Computed values

At the r2SCAN meta-GGA level, monoclinic W4Nb3Mo (space group #8) (under biaxial strain of -0.75% in the (001) plane) shows a lattice parameter a of 5.510 Å, a b lattice parameter of 8.992 Å, a lattice parameter c of 5.616 Å, a mass density of 14.05 g cm⁻³, an avg. NN distance rNN of 2.746 Å and a minimum distance from W to its nearest neighbors of 2.733 Å.
At the r2SCAN meta-GGA level, tetragonal PdNi2Ga (space group #123) (under biaxial strain of +1.6% in the (110) plane) shows a lattice parameter a of 3.657 Å, a lattice parameter c of 3.770 Å, a mass density of 9.670 g cm⁻³, an avg. NN distance rNN of 2.550 Å, a minimum distance from Ga to its nearest neighbors of 2.550 Å and a maximum first-shell bond length around gallium of 2.626 Å.